Computed values

DFT-r2SCAN predicts that ZrIr (space group Cmcm) (remark: not checked against measurements) has an areal ballistic conductance for transport normal to the (001) plane of 0.357 ×10¹⁵ S/m², an areal ballistic conductance for transport normal to the (100) plane of 0.613 ×10¹⁵ S/m², an areal ballistic conductance for transport normal to the (010) plane of 0.210 ×10¹⁵ S/m², an areal ballistic conductance for transport normal to the (110) plane of 0.606 ×10¹⁵ S/m², an areal ballistic conductance for transport normal to the (101) plane of 0.552 ×10¹⁵ S/m² and an areal ballistic conductance for transport normal to the (011) plane of 0.351 ×10¹⁵ S/m². r²SCAN + spin-orbit coupling gives CrB-type NiB (remark: not checked against measurements) an areal ballistic conductance for transport normal to the (111) plane of 0.667 ×10¹⁵ S/m² and a ⟨G/A⟩ in the ballistic limit, averaged over all plane normals of 0.684 ×10¹⁵ S/m².